Simulation summary

[DFT (r2SCAN)] TiTaMn4 (F-43m): shortest Mn–Mn bond length = 2.43 Å, first-neighbor distance r(Ta–Mn) = 2.85 Å, first-neighbor distance r(Ti–Mn) = 2.85 Å
[r2SCAN+U] NiRhTaO6 (P42nm): elastic tensor component C11 = 254 GPa, elastic tensor component C12 = 178 GPa, elastic tensor component C13 = 154 GPa, elastic tensor component C33 = 371 GPa, elastic tensor component C44 = 102 GPa, elastic tensor component C66 = 190 GPa
[r2SCAN+U] MnCs2P4O12 (P21/c): electric field gradient Vzz at Mn = 0.64 ×10²¹ V/m², EFG asymmetry parameter η at the Mn site = 0.75, size of the Mn NMR quadrupolar coupling CQ = 5.12 MHz, maximum manganese nuclear quadrupole resonance (NQR) frequency = 1.41 MHz
[DFT (r2SCAN)] RhVTa2 (P4/mmm): mean Bader atomic volume of tantalum = 16.1 Å^3, mean Bader atomic volume of vanadium = 11.7 Å^3, mean Bader atomic volume of rhodium = 18.7 Å^3